Calculated properties

| compound | symmetry | system | method | result |
|---|---|---|---|---|
| InAl2AsP2 | P3m1 | - | GGA-PBEsol | lowest zone-center optical phonon frequency (negative if imaginary) 54.48 1/cm |
| GaB3As2PSb | Cm | - | GGA-PBEsol | lowest zone-center optical phonon frequency (negative if imaginary) 110.4 1/cm |
| Cu2TlAlTe4 | I-42m | - | PET-OMAD-S+D3(BJ) (machine-learned potential) | lowest zone-center optical phonon frequency (negative if imaginary) 39.03 1/cm; average lattice thermal conductivity at 300 K 4.763 W/(m K); lattice thermal conductivity κ_⊥ (normal to c) at 300 K 5.073 W/(m K); c-axis component of the lattice thermal conductivity tensor at 300 K 4.144 W/(m K); directionally averaged lattice thermal conductivity at 300 K without isotope scattering 4.807 W/(m K) |
| Sn2PbSi5 | Cmm2 | - | GFN1-xTB (tight binding) | lowest zone-center optical phonon frequency (negative if imaginary) 37.20 1/cm |
| Ba2ZrSnN4 | I-4 | - | PET-OMAD-S (machine-learned potential) | lowest zone-center optical phonon frequency (negative if imaginary) 93.27 1/cm |
| Ti3Cr2 | R-3m | - | BEEF-vdW | lowest zone-center optical phonon frequency (negative if imaginary) 171.4 1/cm |
| ordered Ba0.5Sr0.5SnSe2 | P2/m | - | r²SCAN | lowest zone-center optical phonon frequency (negative if imaginary) -38.46 1/cm; mean electronic dielectric constant ε_∞ 8.351; zero-frequency electronic refractive index (directional average) 2.890 |
| Nb8Ni3Ru | C2/m | -3% (001) biaxial strain | PET-OMAD-S (machine-learned potential) | lowest zone-center optical phonon frequency (negative if imaginary) 23.37 1/cm |